With r2SCAN+rVV10, we obtain for I-42d MgGeP2(100) on P-4m2 Si3Ge(110) [diamond structure (100)], fit 3 a shortest distance across of 2.31 Å. With r2SCAN+rVV10, we obtain for γ′-Cu₃Al (100) on monoclinic titanium trisulfide (001) a shortest distance across of 2.28 Å and an interface dipole of -0.04 eV. Calculations on AuCu3-type TmIn₃ (111) on rhombohedral thorium(IV) nitride (0001) with r2SCAN+rVV10 yield a shortest distance across of 2.17 Å and an interface dipole of 0.73 eV. Calculations on Heusler Co₂MnGe (111) on c-BN (110) with r2SCAN+rVV10 yield a shortest distance across of 1.96 Å and an interface dipole of -1.06 eV. With r2SCAN+rVV10, we obtain for fcc cobalt (100) on cubic gallium phosphide (100) a shortest distance across of 2.23 Å and an interface dipole of -1.67 eV. Calculations on I41/amd Sn(101) on P-3m1 La2O3(0001) with r2SCAN+rVV10 yield a shortest distance across of 2.25 Å and an interface dipole of 1.10 eV. Calculations on L12 CuAu₃ (111) on rhombohedral Ge₄As₂Te₇ (0001) with r2SCAN+rVV10 yield a shortest distance across of 2.77 Å and an interface dipole of 0.88 eV. Calculations on anti-bixbyite magnesium phosphide (110) on cubic carbon (110) with r2SCAN+rVV10 yield a shortest distance across of 1.91 Å. Calculations on cubic LuMg (110) on orthorhombic yttrium orthoaluminate (100) with r2SCAN+rVV10 yield a shortest distance across of 2.12 Å and an interface dipole of 1.19 eV. Calculations on Fm-3m PtIn2(110) on Pnma AlO2H(100) with r2SCAN+rVV10 yield a shortest distance across of 2.62 Å and an interface dipole of 0.49 eV. Calculations on Fm-3m ScSb(100) on Ima2 Sr2In2O5(100) with r2SCAN+rVV10 yield a shortest distance across of 1.85 Å. Calculations on R-3m PdCoO2(01-12) on C2/m Ga2O3(100) with r2SCAN+rVV10 yield a shortest distance across of 1.90 Å and an interface dipole of 0.43 eV.